Simulation summary

According to HSE06 hybrid DFT, orthorhombic BiSrO₂Cl in Cmcm (remark: with a line 93% as strong at 179 cm⁻¹) has a frequency of the highest-intensity Raman-active mode at the HSE06 level of 560 cm⁻¹.
According to r2SCAN+rVV10, monoclinic SnAg₂F₈ in C2/m has a volume of 14 Å³/atom.
According to r2SCAN meta-GGA, rhombohedral PdGeF₆ in R3̄ has a largest site-resolved magnetic moment of 1.47 Bohr magnetons, a saturation magnetization of 0.00 T and a magnetic energy difference ΔE = E_other − EFM (lowest-energy other order) of -3 meV per magnetic atom.
According to Boltzmann equation in r2SCAN+rVV10, orthorhombic RbAs in P2₁2₁2₁ has a ratio of coherence conductivity κc to total lattice thermal conductivity κL at 300 K (BTE with the r2SCAN functional) of 19.87 %, a ratio of κL in the most conductive direction to that in the least conductive at 300 K (Boltzmann transport, r²SCAN) of 1.94, a smallest principal value of the lattice thermal conductivity tensor at 300 K from the Boltzmann transport equation with r²SCAN of 0.42 W/m-K, an average frequency-normalised phonon linewidth at 300 K (Boltzmann transport, r2SCAN) of 3.47 % and an average lattice thermal conductivity at 300 K from the Boltzmann transport equation with r2SCAN of 0.57 W/m-K.
According to r2SCAN meta-GGA, ZrTiCo in Imma (remark: the magnetic order is undecided) has a largest site-resolved magnetic moment of 0.45 Bohr magnetons, a saturation magnetization of 0.00 T, an abs((N_↑ − N_↓)/(N_↑ + N_↓)) at EF of 0.00 % and a magnetic energy difference ΔE = E_other − EFM (lowest-energy other order) of -1 meV per magnetic atom.
According to r2SCAN meta-GGA, BeSiSb2 in I-42d has a theoretical electronic band gap of 0.6 eV.
At the Ziman's formula (on r2SCAN's electron-phonon coupling, with PBEsol's spin-orbit correction) level, tetragonal OsLiGe₄ in I4/mcm shows a (1/ρ)(dρ/dT) of the phonon-limited resistivity at 300 K in r2SCAN with any SOC correction of 0.358 % per K.
According to r2SCAN+rVV10, Cs2TiSe4 in C2/m has a mass density of 4.14 g/cm3, an E_hull (compound itself excluded from the hull) of 39 meV/atom and a cohesive energy of 3.74 eV atom⁻¹.
At the r2SCAN, with independent particles level, monoclinic ZrHf₃N in C2/m shows a film k at 365 nm of 2.43 and a n_film(365 nm) of 2.24.
According to r2SCAN, from the Fermi surface, tetragonal NbBa₂S₄ in I4/mmm has an average plasma frequency of 2.44 eV.
According to r2SCAN+D4, trigonal Ge₂Te₃ in P3̄1m has a volume of 30 Å³/atom.
According to r2SCAN meta-GGA, the (101) surface of TaNbC2 in C2/m has a workfunction of 3.6 eV.
At the AMSET without the carriers' screening of phonons (r2SCAN's bands fitted to HSE06's, with spin-orbit coupling) level, rhombohedral ordered ZnSe₀.₂₅S₀.₇₅ in R3m shows a hole mobility at 600 K (AMSET) of 14 cm²/Vs, a (S²σ)_max for hole doping (AMSET, T = 600 K) of 3.5 μW/(cm K²), an AMSET thermopower at 600 K for 10¹⁹ cm⁻³ hole doping of 334 uV/K, a maximum p-type thermoelectric figure of merit at 600 K (assumed κL) of 0.17, an AMSET hole mobility along the second-best axis at 600 K of 21 cm²/Vs and a polar optical phonon scattering rate of holes in the pure crystal at 600 K of 159.3 per ps.
At the r2SCAN+rVV10 level, tetragonal Sn₃InTe₄ in P4/mmm shows a formation energy per atom of -0.3 eV atom⁻¹.
According to r2SCAN meta-GGA, rhombohedral Fe₉Lu₂Tm in R3̄m has a ⟨ε2^inter⟩ (λ = 800–2500 nm) of 40.2, a ⟨σ_abs⟩/V over the 700–1350 nm band for a small sphere in H₂O of 4.8 μm² per μm³ and a ⟨σ_abs⟩/V over the 400–700 nm band for a small sphere in H₂O of 15.3 μm² per μm³.
At the Meep, on r2SCAN level, SnTaS2 in P63/mmc (gap: HSE06, wavelength: 248, period: 100, width: 30, height: 200) (remark: a lower bound) shows a WGP ER (λ = 248 nm) of 64.9 dB.
According to r2SCAN meta-GGA, tetragonal ZnPrSbO in P4/nmm has a volume of 21 Å³/atom.
At the r2SCAN meta-GGA level, monoclinic RhMg₁₁La in C2/m shows a volume of 23 Å³/atom.
According to Ziman's formula (on r2SCAN's electron-phonon coupling, with PBEsol's spin-orbit correction), orthorhombic AuNaGe in Imm2 has a (1/ρ)(dρ/dT) of the phonon-limited resistivity at 300 K in r2SCAN with any SOC correction of 0.349 % per K.
According to r2SCAN meta-GGA, monoclinic CrGaO₃ in C2/m has a theoretical electronic band gap of 2.6 eV.
At the r2SCAN meta-GGA level, D03 CoFe₃ in Fm3̄m shows a fraction of the positive contribution to thermal expansion canceled by modes with negative Grüneisen parameters at 300 K (r2SCAN) of 0.00 % and a mean linear thermal expansion coefficient at 300 K within the full quasi-harmonic approximation (r2SCAN) of 10.9 10⁻⁶/K.
At the r2SCAN meta-GGA level, TbCr6Ge6 in Amm2 shows a bulk elastic modulus of 83 GPa.
At the HSE06 hybrid DFT level, In6MoO12 in R-3 shows a theoretical electronic band gap of 3.7 eV.
According to r2SCAN+D4, tetragonal AlCuGeS₄ in I4̄ has a formation energy per atom of -0.7 eV atom⁻¹.
According to r2SCAN meta-GGA, a (111̄) slab of monoclinic IrBiO₄ in C2/c has a surface energy of 1.0 J/m2.
According to r2SCAN+U, tetragonal VMg₄O₅ in I4/m has a magnetic moment of 0.0 Bohr magnetons per atom.
At the HSE06 hybrid DFT level, Sc7Au2Te2 in Imm2 shows a formation energy per atom of -0.8 eV atom⁻¹.
According to AMSET without the carriers' screening of phonons (r2SCAN's bands fitted to HSE06's, with spin-orbit coupling), monoclinic CdCu₂GeTe₂S₂ in C2 has an AMSET thermopower at n = 10¹⁹ cm⁻³ and T = 600 K of -190 uV/K, an AMSET electron mobility along the second-best axis at 600 K of 292 cm²/Vs, an electron POP scattering rate at 600 K (undoped crystal) of 29.2 per ps, a relative contribution of polar optical phonons to electron scattering in the pure crystal at 600 K of 90 % and an AMSET n-type conductivity at 600 K for n = 10¹⁹ cm⁻³ of 273 S/cm.
At the HSEsol level, tetragonal Zn₂GeS₄ in I4̄ shows a static dielectric constant of 8.
According to r2SCAN with the coupling to phonons, rhombohedral MgSc₂O in R3̄m has a r2SCAN Sommerfeld coefficient of 9.11 mJ/(mol K²).
According to r2SCANh, orthorhombic SnDy₂S₅ in Pbam has a formation energy per atom of -1.7 eV atom⁻¹.
At the r2SCAN meta-GGA level, tetragonal VNbBa₂O₆ in I4/mmm shows a volume of 13 Å³/atom.